intermetallic Ni3Pd2Cu (#164), P = 3 GPa by r2SCAN+SOC => magnetic moment per atom 0.5 μ_B/atom
Y2MnPt4As3 (P-4m2), on the lattice of Y2MnNi4As3 by PBEsol => average nearest-neighbor distance 2.437 Å, avg. 1NN shell distance (Pt site) 2.363 Å
MnN2Se2 (#164), -3% isotropic strain within the (0001) plane by r2SCAN+rVV10 => lattice parameter a 3.426 Å, c 10.04 Å, mass per unit volume 3.920 g/cm3, average nearest-neighbor distance 1.917 Å, shortest N–neighbor distance in the first coordination shell 1.108 Å, distance from N to its farthest first-shell neighbor 1.108 Å
intermetallic LaPtAuZn2 (#129) by PET-MAD-S 1.6 (machine-learned potential) (remark: doubtful: it relaxed to a cell whose proportions differ from the given one's by over 8%) => Hill shear modulus 15.47 GPa, modulus of elasticity (Hill average) 44.22 GPa, elastic stiffness c11 128.7 GPa, elastic stiffness c12 79.83 GPa, elastic stiffness c13 101.5 GPa, elastic stiffness c33 118.0 GPa
MgBa2S2Br2 (#139), under biaxial strain of +3.6% in the (001) plane, other dimensions fixed by LDA => energy relative to the unstrained structure 21.77 meV atom⁻¹, average of the two in-plane principal stresses (tension taken as positive) 3.333 GPa
intermetallic ZrTi2V6 (#12), with the lattice vectors of ZrTi2Nb6 by PET-OMat-S (machine-learned potential) => bulk modulus B 39 GPa
intermetallic MoRuCoAl (#47), with the lattice vectors of TaRuCoAl by HSEsol => magnetic moment per atom 0.5 μ_B/atom
Sr3Ta2HfO9 (P-3m1) by revTPSS => calculated band gap 0.0 eV
technetium fluoride TcF6 (#148), P = 2 GPa by r2SCAN+D3(BJ) => electronic density of states near the Fermi level (within about 0.2 eV) 1.625 states/eV per atom
Sr4As2ClBr (#2), P-1 ordering by PBEsol (remark: doubtful: it relaxed to a cell whose proportions differ from the given one's by over 8%) => hole effective mass m_h* harmonically averaged over directions 0.547 m₀, ΔE relative to the P2/m configuration -0.347 meV atom⁻¹
intermetallic Zr2RuNiBi2 (#122) by PBEsol => E_f -0.5 eV/atom
iron palladium antimonide FePd6Sb (#123), +1.5% isotropic strain within the (001) plane by PBEsol => electronic density of states near the Fermi level (within about 0.2 eV) 0.664 states/eV per atom, spin polarisation near the Fermi level -38.78 %, highest spin magnetic moment among all atomic sites 3.441 μB, energy relative to the unstrained structure 3.900 meV atom⁻¹, average of the two in-plane principal stresses (tension taken as positive) 2.726 GPa